First-principles data

At the HSE06 level, TlIr(SO4)2 (P-3, No. 147) shows a calculated energy gap of 4.33 eV.
According to r2SCAN+U, V6O11F (P1, No. 1) has an average electron effective mass of 2.30 m0.
According to HSE06, MnPdO4 (C2/m, No. 12) has a calculated energy gap of 2.77 eV.
According to r2SCAN+rVV10 shifted to the HSE06 gap, C12H14CuO7P2 (C2/c) has a principal refractive index at 589 nm (axis nearly normal to the ab plane) of 1.60, an index of refraction along b at a wavelength of 589 nm of 1.69 and a refractive index n at 5° from [100] (λ = 589 nm) of 1.80.
At the r2SCAN level, Y2SnN (P6_3/mmc, No. 194) shows a Drude plasma frequency of 3.87 eV, a root mean square (RMS) electron velocity on the Fermi surface of 6.51 ×10⁵ m/s, a ρ0λ product of 22.3 ×10⁻¹⁶ Ω m², a smallest principal plasma frequency of 1.77 eV, a ħω_p (max) of 4.57 eV and a ρ0λ along the best axis of 16.0 ×10⁻¹⁶ Ω m².
At the r2SCAN level, Ni8As2P (Immm) shows a CIELAB lightness L* of 79, a CIELAB a* of 0.00, a CIE b* of 8 and a colour coordinate C* (CIELAB) of 8.
According to r2SCAN+rVV10, TlIn3Br4 (Cmmm, No. 65) has an average volume per atom of 35.4 Å³ per atom.
According to r2SCAN, CuBe2 (Fd-3m, No. 227) has a real permittivity ε′ at 633 nm of -2.7 and an ε″(633 nm) of 13.
According to r2SCAN, LiSbF4 (P2_13, No. 198) has a lithium electric field gradient (Vzz) of -0.052 ×10²¹ V/m², a lithium electric field gradient (EFG) asymmetry parameter of 0.00, a Li quadrupolar coupling magnitude of 0.050 MHz, a position of the highest-frequency peak in the lithium NQR spectrum of 0.025 MHz, an antimony electric field gradient (Vzz) of -36.1 ×10²¹ V/m² and an antimony electric field gradient (EFG) asymmetry parameter of 0.00.
At the r2SCAN+U level, Ca2TiTaO6 (C2/m, No. 12) shows an elastic tensor component C11 of 275 GPa, an elastic tensor component C12 of 106 GPa, an elastic tensor component C13 of 146 GPa, an elastic tensor component C22 of 280 GPa, an elastic tensor component C23 of 106 GPa and an elastic tensor component C33 of 310 GPa.
According to r2SCAN, K2Ag2PuS4 (C2/m) has a magnetic moment of 0.00 μ_B/atom.
At the r2SCAN level, Nb14RuPt (Cmmm, No. 65) shows a worst-axis resistivity scaling figure of merit ρ0 × λ of 12.2 ×10⁻¹⁶ Ω m².
According to r2SCAN+rVV10, PbTiO3 (P2_1/m, No. 11) has an average Bader volume per Pb atom of 22.5 Å³, an average Bader volume per Ti atom of 7.2 Å³ and an average Bader volume per O atom of 13.3 Å³.
According to r2SCAN+rVV10, C18H12 (P2_1/c, No. 14) has an E_hull of 199 meV per atom, an E_coh of 5.49 eV/atom and a crystal density of 1.33 g cm⁻³.
According to r2SCAN, EuPt4B (P6/mmm, No. 191) has an interband contribution to ε2 at 0.5 eV of 63, an interband contribution to ε2 at 0.75 eV of 42, an interband contribution to ε2 at 1 eV of 38, an interband contribution to ε2 at 1.25 eV of 37, an interband contribution to ε2 at 1.5 eV of 29 and an interband contribution to ε2 at 2 eV of 21.
At the r2SCAN level, rutile-type PdF2 shows an average net Bader charge per Pd atom of 1.33 e and an average net Bader charge per F atom of -0.67 e.